DFT results

Q: What does r²SCAN give for a complex of an O interstitial and an O interstitial in HfO$_2$ (Pca2$_1$) (charge +2, at a 3-fold site of O, C1 symmetry, atom: the O with the shortest nearest-neighbour distance of the defect's 3, with 1 O and 4 Hf as neighbours)?
A: The single-atom (Einstein) wavenumber (stiffest axis, with all other atoms held) is 760 cm-1, the single-atom (Einstein) wavenumber (middle axis, with all other atoms held) is 487 cm-1 and the single-atom (Einstein) wavenumber (softest axis, with all other atoms held) is 296 cm-1.

Task: estimate the PBEsol at r²SCAN's lattice result for a substitutional S impurity at the Si site in 4H-SiC (P6$_3$mc) (4H polytype, charge -2, C1 symmetry, atom: the defect's S, with 2 C as neighbours).
Answer: single-atom (Einstein) wavenumber (stiffest axis, with all other atoms held) 342 cm-1

Task: estimate the PBEsol at r²SCAN's lattice result for Bi on Si's site next to S on Si's site in diamond cubic Si (Fd-3m) (charge +1, C3v symmetry, atom: the defect's S, with 3 Si as neighbours).
Answer: single-atom (Einstein) wavenumber (stiffest axis, with all other atoms held, 64-site cell, one k-point) 284 cm-1

Task: estimate the PBEsol at r²SCAN's lattice result for a substitutional Si impurity at the Al site in AlN (charge -1, Cs symmetry, atom: the defect's Si, with 3 N and 2 Al as neighbours).
Answer: single-atom (Einstein) wavenumber (stiffest axis, with all other atoms held) 511 cm-1

Q: What does r²SCAN give for a complex of a substitutional Si impurity at the Ga site and a substitutional O impurity at the As site in GaAs (charge +2, Cs symmetry, atom: the defect's O, with 1 Si and 1 Ga as neighbours)?
A: The single-atom (Einstein) wavenumber (stiffest axis, with all other atoms held) is 702 cm-1, the single-atom (Einstein) wavenumber (middle axis, with all other atoms held) is 304 cm-1 and the single-atom (Einstein) wavenumber (softest axis, with all other atoms held) is 228 cm-1.

Q: What does RPBE at r²SCAN's lattice give for a complex of a substitutional Mn impurity at the Ga site and a substitutional F impurity at the N site in GaN (charge +1, Cs symmetry, atom: the defect's F, with 3 Ga and 1 Mn as neighbours)?
A: The single-atom (Einstein) wavenumber (stiffest axis, with all other atoms held) is 261 cm-1.